Simulation summary

DFT-PBEsol gives the (100) face of monoclinic VPt4Pd2 intermetallic (C2/m, monoclinic) (film thickness 8.6 Å) a N(E) within ~0.2 eV of EF of 1.163 states/eV per atom. mBEEF predicts that the (010) surface of WIrRh (P21/m) (10.8 Å film) has a N(E) within ~0.2 eV of EF of 0.993 states/eV per atom. r2SCAN+SOC gives the (110) face of orthorhombic CaNiGa2 intermetallic (Cmcm, orthorhombic) (film thickness 3.7 Å) (remark: doubtful) a N(E) within ~0.2 eV of EF of 0.543 states/eV per atom. r2SCAN+SOC gives tetragonal Ca3Ag2 intermetallic (P4/mbm, tetragonal) a N(E) within ~0.2 eV of EF of 0.733 states/eV per atom. MS-PBEl predicts that the (010) face of orthorhombic Mg2ZnSi (magnesium zinc silicide) (Amm2, orthorhombic) (film thickness 7.8 Å) has a N(E) within ~0.2 eV of EF of 0.422 states/eV per atom. BEEF-vdW gives the (100) face of orthorhombic V2Pt3Pd intermetallic (Cmmm, orthorhombic) (film thickness 7.7 Å) a N(E) within ~0.2 eV of EF of 1.186 states/eV per atom. DFT (r2SCAN) predicts that tetragonal Ti4Nb3 intermetallic (I4/mmm, tetragonal) has a N(E) within ~0.2 eV of EF of 1.730 states/eV per atom. r2SCAN+D3(BJ) gives a two-dimensional (2D) nanosheet of monoclinic Nb2MoSe6 (niobium molybdenum selenide) (C2/m, monoclinic) (number of layers: 2) a N(E) within ~0.2 eV of EF of 0.278 states/eV per atom. DFT-PBEsol predicts that the (11-20) surface of Cr2MoVN4 (P-6m2) (4.1 Å film) (remark: doubtful) has a N(E) within ~0.2 eV of EF of 0.744 states/eV per atom, a spin polarisation near the Fermi level of -16.70 % and a largest atomic spin magnetic moment of 0.901 μ_B. DFT-PBEsol predicts that a thin (11-20)-oriented layer of Ta2VC2 (tantalum vanadium carbide) (around 9 Å in thickness, indices relative to the ordered structure's axes, outermost Ta exchanged for Nb) has a N(E) within ~0.2 eV of EF of 0.600 states/eV per atom, a spin polarisation near the Fermi level of 10.31 % and a largest atomic spin magnetic moment of 0.064 μ_B. BLYP predicts that the (110) surface of V3Ag2 (I4/mmm) (4.2 Å film) has a N(E) within ~0.2 eV of EF of 1.052 states/eV per atom. DFT (r2SCAN) predicts that the (100) surface of HfFeNiSi2 (I-4m2) (5.5 Å film) has a N(E) within ~0.2 eV of EF of 0.606 states/eV per atom, a spin polarisation near the Fermi level of 11.72 % and a largest atomic spin magnetic moment of 2.645 μ_B. DFT-PBEsol predicts that the (001) face of monoclinic PtAg2 intermetallic (P2/m, monoclinic) (film thickness 12.3 Å) has a N(E) within ~0.2 eV of EF of 0.409 states/eV per atom. hybrid DFT (HSE06) gives a thin (001)-oriented layer of ThN (thorium nitride) (thickness: approx. 13 Å) a N(E) within ~0.2 eV of EF of 0.349 states/eV per atom. hybrid DFT (HSE06) predicts that the (100) surface of V4Al3 (I4/mmm) (6.2 Å film) has a N(E) within ~0.2 eV of EF of 0.463 states/eV per atom. r2SCAN+SOC predicts that the (100) surface of Zr2AgAl2 (P4/mbm) (6.6 Å film) has a N(E) within ~0.2 eV of EF of 1.003 states/eV per atom.